## SnPO4F (space group No. 62)
r²SCAN results
thermal-conductivity-weighted median phonon mean free path at room temperature from r2SCAN BTE calculations: 20.0 nm
directionally averaged lattice thermal conductivity κl at room temperature for a monoisotopic composition (Peierls–Boltzmann equation, r2SCAN): 4.00 W/(m K)
four-phonon scattering fraction for heat-carrying modes at room temperature from the Boltzmann transport equation with r2SCAN: 26.0 %